Simulation summary

Pt(111) + 8.4 F nm⁻² (terrace), etch step *PtF5 + *F → PtF6(g) (the Pt is an adatom, and takes F from the terrace), 1.07 nm² cell by rev-vdW-DF2//r2SCAN+rVV10 (remark: not checked against measurements; its electronic state is in doubt; the initial surface has a lower form; the open-shell product is less sure) → reaction energy (to the separated products) 2.03 eV
Al(C₂H₅)Br₂(ads) → Al(C₂H₅)Br(ads) + Br(ads) on Al-terminated γ-TiAl(110) by rev-vdW-DF2 (remark: this method puts whole depositions too far uphill) → reaction energy (each species adsorbed separately) 0.09 eV
Al(C₂H₅)₂F* dissociation to Al(C₂H₅)F* + C₂H₅* on Al₃Ta(110)-Al by r2SCAN+rVV10//rev-vdW-DF2 (remark: this method puts whole depositions too far uphill) → reaction energy (each species adsorbed separately) 0.35 eV
reaction Mo(N(CH3)2)3* → Mo(N(CH3)2)2* + N(CH3)2* on Si-terminated hexagonal MoSi2(10-11) by rev-vdW-DF2 (remark: this method puts whole depositions too far uphill) → reaction energy (each species adsorbed separately) -1.12 eV
SiI₂CH₂CHCH₂_ad → SiICH₂CHCH₂_ad + I_ad on PtSi (011) (Si-terminated, axes b < a < c) by rev-vdW-DF2 (remark: not checked against measurements) → reaction energy (each species adsorbed separately) -0.36 eV
amorphous SiO2 with 4.1 OH per nm², reaction [C4H10O3P]* + Mo(cht)(CO)3 → [C4H10O3P]Mo(cht)(CO)2* + CO (Mo(cht)(CO)3 = tricarbonyl(cycloheptatriene)molybdenum) at a full inhibitor layer of butylphosphonic acid (bound by BuPO3H2 + OH* → PC4H10O3* + H2O; 3.4 per nm²), less one molecule per cell,, 1.45 nm² cell by ωB97M-V//r2SCAN+rVV10 (remark: not checked against measurements; one patch of a glass that a learned potential made; the slab has a lower form) → reaction energy (from the separated reactants to the adsorbed products) 0.04 eV
cyclo[CH₂CH₂CH₂CH₂CHCH](ads) → cyclo[CH₂CH₂CH₂CHCHCH](ads) + H(ads) on the mixed Ru/Si-terminated (110) surface of CsCl-structured RuSi by optB88-vdW//rev-vdW-DF2 (remark: not checked against measurements) → reaction energy (each species adsorbed separately) 0.37 eV
the reaction RuO(C2H5)F3* + H* → RuOF3* + C2H6* on Ru(0001) by rev-vdW-DF2 (remark: this method puts whole depositions too far uphill) → reaction energy (each species adsorbed separately) 0.16 eV
dissociation of adsorbed C₂H₂ into 2 adsorbed CH on Ni(111) by rev-vdW-DF2 (remark: not checked against measurements) → reaction energy (each species adsorbed separately) 0.32 eV
breakdown of CHOH already adsorbed on Al/Ni-terminated NiAl(110) into CH* and OH* by rev-vdW-DF2 (remark: not checked against measurements) → reaction energy (each species adsorbed separately) -1.21 eV
a-Si₃N₄ with 4.3 NH₂/nm² and 4.3 NH/nm², reaction Mo(CO)6 → MoC6O6(NH2)* (in which the surface's Si-N bond parts, with what it took from the surface in brackets), 1.16 nm² cell by optB88-vdW//r2SCAN+rVV10 (remark: not checked against measurements; its edge-sharing tetrahedra may be unusually reactive; one patch of a glass that a learned potential made; the slab has a lower form) → reaction energy (from the separated reactants to the adsorbed products, with the surface annealed) -0.62 eV
bare silicon (001) wafer surface, 2×1 reconstructed, reaction Sn (second layer) + Si (top layer) → Sn (top layer) + Si (second layer) (direct exchange between the top two layers; the two bonded atoms swap places directly, with no adatom or vacancy to help), 2.36 nm² cell by rev-vdW-DF2//r2SCAN+rVV10 (remark: not checked against measurements; a bare dimer is flat rather than buckled in some state) → reaction energy -0.45 eV, reaction energy (to the product, at the best site found) -0.75 eV
clean TiN(100), reaction Hacac → acac* + H* (by O-H scission, with the H going to the surface's N; Hacac = acetylacetone (enol)), 1.16 nm² cell by r2SCAN+rVV10 (remark: not checked against measurements) → reaction energy (from the separated reactants to the adsorbed products) -1.64 eV
HF* + * → F* + H* on Si-terminated NiSi₂(111), with * a surface site by r2SCAN+rVV10//rev-vdW-DF2 (remark: not checked against measurements) → reaction energy (each species adsorbed separately) -1.89 eV
reaction Al(N(CH3)2)2(Cp)* → Al(N(CH3)2)(Cp)* + N(CH3)2* on Al-terminated Al3Ti(110) by rev-vdW-DF2 (remark: this method puts whole depositions too far uphill) → reaction energy (each species adsorbed separately) -0.43 eV
the reaction MoO2Cl* → MoOCl* + O* on Mo/N-terminated β-Mo2N(001) by rev-vdW-DF2 (remark: this method puts whole depositions too far uphill) → reaction energy (each species adsorbed separately) 0.23 eV
clean W(110), reaction HfCp(NMe2)3 → C11H22HfN3* + H* (by C-H scission; HfCp(NMe2)3 = (cyclopentadienyl)tris(dimethylamido)hafnium) at a full inhibitor layer of ethanethiol (bound by EtSH → C2H5S* + ½ H2; 6.1 per nm²), 1.48 nm² cell by optB88-vdW//r2SCAN+rVV10 (remark: not checked against measurements; a product has no bond to the surface, and might desorb) → reaction energy (from the separated reactants to the adsorbed products) 0.57 eV
a-Al₂O₃ with an OH site density of 7.2 sites/nm², reaction O-H* + MoCl5 → O-MoCl4* + HCl at a full inhibitor layer of butyltrihydroxysilane (bound by Si(nBu)(OH)3 + OH* → SiC4H11O3* + H2O; 3.6 per nm²), less one molecule per cell,, 1.11 nm² cell by r2SCAN+rVV10 (remark: not checked against measurements; a product has no bond to the surface, and might desorb; one patch of a glass that a learned potential made; the reference layer relaxed to a lower form; the slab has a lower form) → reaction energy (from the separated reactants to the adsorbed products) -1.50 eV
clean Cu(111), reaction HfCp(NMe2)3 → Hf(C5H5)(NMe2)2* + NMe2* (HfCp(NMe2)3 = (cyclopentadienyl)tris(dimethylamido)hafnium) at a full inhibitor layer of hexafluoroacetylacetone (enol) (bound by Hhfac → C5HO2F6* + ½ H2; 2.7 per nm²), less one molecule per cell,, 1.48 nm² cell by optB88-vdW//r2SCAN+rVV10 (remark: not checked against measurements; the inhibitors move aside, over an unknown barrier) → reaction energy (from the separated reactants to the adsorbed products) -0.14 eV
decomposition of adsorbed cyclo[C(CC)CCHCHCHCH] to adsorbed cyclo[CCCHCHCHCH] and adsorbed C2 on Mo(111) by r2SCAN+rVV10//rev-vdW-DF2 (remark: not checked against measurements) → reaction energy (each species adsorbed separately) -0.55 eV
Ru(0001) surface covered by disordered RuO₂ with 3.8 OH/nm² (Ru native-oxide model), reaction O-H* + Ru(EtCp)2 → O-Ru(EtCp)* + EtCpH (Ru(EtCp)2 = bis(ethylcyclopentadienyl)ruthenium) at a full inhibitor layer of (dimethylamino)trimethylsilane (bound by SiMe3(NMe2) + H* → SiC3H9* + C2H7N; 2.5 per nm²), 1.57 nm² cell by optB88-vdW//r2SCAN+rVV10 (remark: not checked against measurements; a surface atom is drawn up, over an unknown barrier; its electronic state is in doubt; one patch of a glass that a learned potential made) → reaction energy (from the separated reactants to the adsorbed products) 1.48 eV, reaction energy (from the separated reactants to the separated products) 1.65 eV
Al(CH₃CH(CH₂)CH₃)2* + ScBr₃* → Al(CH₃CH(CH₂)CH₃)2Br* + ScBr₂* on the Al/Sc-terminated Al₃Sc(111) surface by r2SCAN+rVV10//rev-vdW-DF2 (remark: this method puts whole depositions too far uphill) → reaction energy (each species adsorbed separately) 0.86 eV
low-k organosilicate glass (SiCOH) with a 2:3 CH3:Si ratio (Si₂₇C₁₈O₄₅H₅₄ supercell), reaction Si-CH3 + H2S → Si-SH + CH4 of one molecule with one Si-CH3 bond, at one 1.84 Å bond picked as typical, with the attacked Si bonded to 3 O and 1 C, and the leaving C to 3 H and 1 Si at angles of 111°, 111° and 111° to the bond by PBE0-D3(BJ) on r2SCAN+rVV10 geometries (remark: the same calculation in r2SCAN+rVV10 missed its lab check on reaction energies; the glass is a bond-switching model) → reaction energy (from the free gas and the empty glass, with the by-product removed to the gas, negative if favourable) -0.67 eV
reaction NbCp(CO)* → Nb(CO)* + (Cp)* on Si-terminated NbSi2(10-12) by rev-vdW-DF2 (remark: this method puts whole depositions too far uphill; the surface itself rearranges) → reaction energy (each species adsorbed separately) 1.43 eV